Calculated properties

N<sub>2</sub> on the fluorinated anatase TiO<sub>2</sub>(101) surface, terminal F 5.2 nm⁻², bridging F 5.2 nm⁻², coverage 0.86 × 10¹⁴ cm⁻², molecular state
functional: RPBE-D3//r2SCAN+rVV10
remark: not checked against measurements
adsorption energy E<sub>ads</sub> (negative = exothermic): -0.13 eV

ordered GeSe<sub>0.75</sub>S<sub>0.25</sub> (P-1), Pt<sub>i</sub>, ordered alloy
functional: r2SCAN+rVV10
nearest-neighbor Pt-Ge distance (charge state +2): 2.38 Å
nearest-neighbor Pt-S distance (charge state 0): 2.30 Å

HfZrO4 (Pc), F on O's site next to F on O's site, polar orthorhombic phase, Hf and Zr in alternate (001) planes, charge -1, spin 1/2, on the O site with 1 Hf and 2 Zr at a mean 2.11 Å and the O site with 1 Hf and 2 Zr at a mean 2.11 Å, about C1 symmetry, nucleus: Hf with 7 O at 2.04 to 2.23 Å, 3.5 Å from the atom with the most spin
functional: HSE06
remark: hardly checked against measurements for such a metal; this charge is never the stable one; the isotropic part lacks core polarization
smallest-magnitude principal value of the ¹⁷⁷Hf hyperfine tensor: -5.65 MHz
¹⁷⁷Hf A-tensor eigenvalue of intermediate magnitude: -12.1 MHz
¹⁷⁷Hf principal hyperfine coupling constant (largest in magnitude): -13.2 MHz

polar orthorhombic (Pca21) Hf0.5Zr0.5O2 with Mg on 6.25% of the cation sites and compensating vacancies on 3.12% of the O sites, clamped to the polar phase's (111) plane at 0% biaxial strain, in its own lowest orientation, one quasi-random Hf15Zr15Mg2O62 cell
functional: PBEsol
remark: not checked against measurements
energy referenced to the polar Pca21 film: 0.0 meV per formula unit

interstitial O near the interface of amorphous HfO2 on amorphous In2O3, 1.1 Å into the amorphous In2O3 from interface 2, bonded to 2 In + 1 O at charge +2, bonded to 1 Hf + 3 In at charge -2
functional: r2SCAN
remark: one site in one model; one charge is only metastable; the glass itself may hold the carrier; includes a wider rearrangement of the stack; the defect moves or rebonds away from this site; not converged with the cell's size; its depth differs with its charge; the same calculation in HSE06 missed its lab check
thermodynamic charge-state transition energy (+2/+1) measured from the valence band top of amorphous In<sub>2</sub>O<sub>3</sub>: 1.43 eV

gaseous ZnCl(OCH2CF3), name: chloro(2,2,2-trifluoroethoxo)zinc
functional: binary-encounter-Bethe (BEB) theory on G0W0 levels//ωB97X-D3(BJ)
remark: not checked against measurements
electron energy at the peak of the ionisation cross section: 100 eV

the first transition state in the aqueous cleavage of the Ge-O bond of Ge(GeH3)(OH)2-OGeH3 (a cluster model of germanium's native oxide) by H2O2 (keeping its O-O bond), 3 further explicit waters, etchant at 1 mol/L, associative path; at this point: Ge-O forms and 2 H transfers
functional: B3LYP-D4/C-PCM
Ge–O distance to the leaving group: 1.847 Å
magnitude of the unstable-mode frequency: 712 cm⁻¹
d(Ge–O) of the forming bond: 2.120 Å
entering group–reaction centre–leaving group angle: 83 degrees

reaction NiCp(NO)* → Ni(cyclo[CCHCHCHCH])(NO)* + H* on Al-terminated NiAl(100)
functional: rev-vdW-DF2
remark: this method missed its lab check; it probably has a faster way to split
transition-state energy relative to the gas-phase reactant: -2.60 eV

gas-phase oxidative addition Rh(C<sub>2</sub>H<sub>4</sub>)<sub>2</sub>(acac) + HF -> RhH(C<sub>2</sub>H<sub>4</sub>)<sub>2</sub>(acac)F (acac = acetylacetonate), acac: acetylacetonate
functional: PBE0-D3(BJ)//ωB97X-D3(BJ)
remark: the same calculation in ωB97M-V missed its lab check on transition metals' reaction enthalpies
heat of reaction ΔH at 298 K: 70.3 kJ mol⁻¹

Ge(111) whose outermost Ge atoms each hold one H, reaction Ge-H* + InMe3 → Ge-InMe2* + CH4 (ligand exchange on a hydrogen-ended surface), periodic surface cell, 1.25 nm²
functional: transition-state theory on rev-vdW-DF2//r2SCAN+rVV10
remark: not checked against measurements
log₁₀ of the first-order rate constant for reaction from the adsorbed state, in s⁻¹, at 300 °C: 4.7
log₁₀ of the first-order rate constant for reaction from the adsorbed state, in s⁻¹, at 400 °C: 5.8

W (Im-3m), ordered alloy with Ge on 1 of 16 W sites, neutral W15Ge cell of symmetry Pm-3m, in tension along [100], other stresses relaxed
functional: RPBE
remark: not checked against measurements; earlier instabilities weren't tested
ideal tensile strength σ<sub>ideal</sub> at the first Cauchy stress maximum: 21.7 GPa
engineering strain at the peak of the tensile stress–strain curve: 13.8 %
relative change in theoretical tensile strength σ<sub>th</sub> vs. the pure host: -20.6 %

the reaction Rh(acac)(cod)* → Rh(CH3C(O)CHC(CH2)O)(cod)* + H* on Rh(211) precovered with 7.9 O per nm², 1.78 nm² cell, acac: acetylacetonate, cod: 1,5-cyclooctadiene
functional: optB88-vdW//rev-vdW-DF2
remark: the same calculation in rev-vdW-DF2 missed its lab check on clean surfaces' barriers; the clean surface was searched harder than the layer; it binds differently on the clean surface
difference in gas-referenced transition-state energy between the covered and clean surfaces (covered − clean): 2.42 eV

initially bare hexagonal La<sub>2</sub>O<sub>3</sub>(0001) after adsorption of 7.5 HBr per nm², 1.20 nm^2 surface supercell
functional: r2SCAN+rVV10
remark: a rebuilt layer, which a real surface needn't reach; from a provisional projection
average ICOHP of uncleaved oxygen–lanthanum back bonds before the surface is modified (raised surface O with 1 added H attached): -4.56 eV
mean post-modification ICOHP of the unbroken back bonds to lanthanum for a lifted surface oxygen atom bonded to 1 of the added hydrogen atoms: -2.84 eV

non-crystalline In-Ga oxide of metal composition In:Ga = 1:5, O atom (bonded to 4 Ga at 1.86 to 2.30 Å), non-defective cell, melt-quench realization 4
functional: r2SCAN
remark: such values missed their lab check; a learned potential made the glass
¹⁷O quadrupolar coupling constant C_Q: -3.13 MHz
EFG asymmetry parameter η: 0.63

clean (-111) surface of monoclinic ZrO<sub>2</sub>, ordered monolayer of the sulfonic acid C6H6O3S (R-SO3H → RSO3* + H*, R = phenyl, H* on a surface anion)
functional: r2SCAN+rVV10 on rev-vdW-DF2 geometries
remark: not checked against measurements; a small difference, which magnifies errors
ΔE per added molecule (2.25 → 4.51 molecules/nm², ΔE < 0 favorable): -1.9 eV

second intermediate in the aqueous cleavage of the Si-O bond of SiF3-OH by water (helped by H3PO4), 3 further explicit waters, etchant at 1 mol/L, associative path; at this point: adduct
functional: ωB97M-V/SMD//B3LYP-D4
Si-O WBO (bond to leaving group): 0.67
IAO charge on the central Si atom: 2.02 e
charge of the departing O atom in the intrinsic atomic orbital basis: -0.86 e

the gas-phase ligand exchange SiHCl3 + Ga(CH3)3 → SiHCl2CH3 + Ga(CH3)2Cl
functional: transition-state theory with Eckart tunneling on PBE0-D3(BJ)//ωB97X-D3(BJ)
remark: not checked against measurements
decadic logarithm of the reaction rate constant in cm³ per molecule per second at 100 °C in the high-pressure limit: -27.6
decadic logarithm of the reaction rate constant in cm³ per molecule per second at 200 °C in the high-pressure limit: -25.0
decadic logarithm of the reaction rate constant in cm³ per molecule per second at 300 °C in the high-pressure limit: -23.3
decadic logarithm of the reaction rate constant in cm³ per molecule per second at 400 °C in the high-pressure limit: -22.0

OH-terminated α-Al<sub>2</sub>O<sub>3</sub>(0001) with 15.3 bridging OH nm⁻², band of the wag of CH2 bonded to two C (one mode per cell) at the reacting site after the step Ru(chd)(CO)3 → Ru(chd)(CO)2* + CO (chd = 1,3-cyclohexadiene), supercell cross-section 1.4 nm²
functional: r2SCAN+rVV10
remark: not checked against measurements; the product may have lower forms
infrared intensity I<sub>⊥</sub> (per cell, field perpendicular to the surface plane): 0.4 km/mol

amorphous Ga-Zn oxide (Ga:Zn = 1:5), O atom (bonded to 1 Ga and 3 Zn; 3.32 Å from the defect) at interstitial H (charge +1; as a hydroxyl; nearest metals Ga at 2.4 Å, Zn at 2.4 Å, Zn at 2.5 Å, Ga at 2.6 Å and Zn at 2.7 Å)
functional: r2SCAN
remark: such values missed their lab check; a learned potential made the glass
¹⁷O quadrupolar coupling constant C_Q: 3.77 MHz
EFG asymmetry parameter η: 0.27

non-crystalline In-Ga oxide of metal composition In:Ga = 2:1, O atom (bonded to 2 In and 1 Ga; to 3 In and 1 Ga without the defect; 3.43 Å from the defect) at interstitial H (charge +1; as a hydroxyl; nearest metals In at 2.3 Å, In at 2.5 Å, In at 2.8 Å, In at 2.8 Å and In at 2.8 Å)
functional: r2SCAN
remark: not checked against measurements; a learned potential made the glass; without the cell's charged background, about 0.2 eV higher per unit of positive charge; with the core hole its sign may differ
initial-state oxygen 1s core-electron binding energy minus its mean value in the film without defects: 0.18 eV
initial-state oxygen 1s core-electron binding energy minus that of the same atom without the defect: -0.06 eV

indium phosphide InP (F-43m), interstitial H at the P-core 90° Lomer dislocation, Burgers vector 1/2⟨110⟩, line along ⟨110⟩, glide plane (001), core structure: 5/7 ring, one defect per 16.7 Å of line
functional: HSE06 on r2SCAN geometries
remark: not checked against measurements; the crystal between the cell's cores is strongly sheared
lowest-formation-energy charge state in the dislocation core, E<sub>F</sub> at midgap: 1 e
equilibrium charge state q in the bulk for E<sub>F</sub> = E<sub>VBM</sub> + E<sub>g</sub>/2: 1 e
charge transition level ε(+1/-1) in the bulk, relative to the VBM: 1.33 eV

wurtzite AlN (P63mc), Si on Al's site next to interstitial N, charge -1, spin 1/2, about C1 symmetry, nucleus: N with 3 Al at 1.84 to 1.95 Å and 1 Si at 1.85 Å, 1.85 Å from the atom with the most spin
functional: DD-PBE0 on HSE06 geometries
remark: this charge is never the stable one; the sign means little, as η is near 1
¹⁴N NQCC: -1.26 MHz

uncovered (0001) face of ruthenium, band of the antisymmetric C-H stretch of CH3 bonded to three Ru (one mode per cell) at the reacting site after the step AlMe2(OiPr) → AlMe(OiPr)* + Me*, supercell cross-section 1.0 nm²
functional: r2SCAN+rVV10
remark: the product may have lower forms
d<sub>avg</sub> of the bonds involved in the stretching mode: 1.113 Å
axial component of the bond's Cartesian interatomic force constant: 25.4 eV/Å²

magnesium oxide MgO, B<sub>Mg</sub>–Ti<sub>Mg</sub>, charge +1, spin 1, about C1 symmetry, nucleus: O with 1 B at 1.39 Å, 3 Mg at 2.11 to 2.26 Å and 1 Ti at 2.25 Å, 2.25 Å from the atom with the most spin
functional: HSE06
a<sub>iso</sub>(¹⁷O): -3.16 MHz
axial component of the ¹⁷O hyperfine tensor, (A∥ − A<sub>iso</sub>)/2: 0.74 MHz
¹⁷O quadrupole coupling constant: -3.78 MHz
EFG asymmetry parameter η: 0.71
spin density integrated over the atom's Voronoi cell: 0.052 electrons
atomic p spin population ρ<sub>p</sub> (PAW sphere): 0.003 electrons

a-InGaZnO (In:Ga:Zn = 2:2:1) with one O atom replaced by Cl
functional: r2SCAN
remark: a learned potential made the glass; not checked against measurements; a lower hop is often missed; one hop doesn't show how mobile it is; the sites that gave a value needn't be typical
site-to-site standard deviation of the lowest single-hop migration barrier of Cl in charge state +1: 0.45 eV

rutile SnO<sub>2</sub> (P4<sub>2</sub>/mnm), Pd<sub>Sn</sub>, net magnetization 0 μB (q = 0), 1 μB (q = -1)
functional: DD-r2SCAN
configuration-coordinate difference ΔQ between the q = 0 and q = -1 equilibrium geometries: 1.66 amu^½ Å
largest atom displacement on changing charge state, 0/-1: 0.19 Å

amorphous In-Ga-Zn oxide (In:Ga:Zn = 1:3:2), O atom (bonded to 3 Ga at 1.83 to 2.00 Å), defect-free, quenched sample 6
functional: HSE06 on r2SCAN geometries
remark: such values missed their lab check; a learned potential made the glass
¹⁷O quadrupolar coupling constant C_Q: 3.98 MHz

Si_Ga defect near the interface between amorphous Al<sub>2</sub>O<sub>3</sub> and the amorphous InGa<sub>3</sub>Zn<sub>2</sub>O<sub>8</sub> beneath it, 4-coordinated site (all O) in amorphous InGa<sub>3</sub>Zn<sub>2</sub>O<sub>8</sub>, 0.3 Å away from interface 1
functional: HSE06
remark: one site in one model
net spin moment, q = +1: 0.00 μB
shortest bond distance from the Si atom, to a neighbouring O, charge state +1: 1.631 Å
Q(Si) from IAO analysis, charge state +1: 1.73 e

a free-standing (001) film of 6 cation layers cut from monoclinic (P21/c) ZrO2, 2×1 cell, bare, doped with 1 Sr for Zr and 1 O vacancy per 54 Å² cell, dopants in the middle layers
functional: r2SCAN+rVV10
remark: not checked against measurements; the doped film is only metastable
mean effective coordination number (ECoN) of Sr: 6.5
mean Sr–ligand bond length: 2.461 Å
mean QTAIM charge of Sr: 1.60 e
closest Sr-to-O-vacancy distance: 2.45 Å
mean change in the vectors of bonds distant from the dopant sites: 0.11 Å

OsSi (Pm-3m), free-standing 0.62 nm thick (110) film, 3 atomic layers, 300 K, current along [001]
functional: r2SCAN
remark: not checked against measurements
Sharvin conductance per unit width with E<sub>F</sub> shifted by -0.2 eV: 7.37 G₀/nm
Sharvin conductance per unit width with E<sub>F</sub> shifted by -0.1 eV: 8.28 G₀/nm
Sharvin conductance per unit width with E<sub>F</sub> shifted by +0.1 eV: 7.59 G₀/nm
Sharvin conductance per unit width with E<sub>F</sub> shifted by +0.2 eV: 7.78 G₀/nm

monoclinic HfO<sub>2</sub>, Mg<sub>Hf</sub>–Sc<sub>Hf</sub>, charge 0, spin 1/2, about C1 symmetry, nucleus: O with 3 Hf at 2.05 to 2.12 Å, 3.26 Å from the atom with the most spin
functional: DD-PBE0 on HSE06 geometries
a<sub>iso</sub>(¹⁷O): -9.87 MHz
axial component of the ¹⁷O hyperfine tensor, (A∥ − A<sub>iso</sub>)/2: -9.58 MHz
¹⁷O quadrupole coupling constant: -0.95 MHz
spin density integrated over the atom's Voronoi cell: 0.054 electrons

subsurface interstitial F under the Si/Ti-terminated C54-TiSi2(131) surface, axes a < b < c, 1.4 F atoms/nm², most stable site 2.15 to 4.3 Å deep
functional: rev-vdW-DF2
remark: metastable, as a structure with a displaced host atom lies lower
smallest of the three fluorine vibration frequencies in the rigid-lattice approximation: 215 cm⁻¹
frequency ν of the second stiffest of the three localized F modes with the host held fixed: 345 cm⁻¹
vibrational wavenumber of F in the frozen host (highest of its three modes): 407 cm⁻¹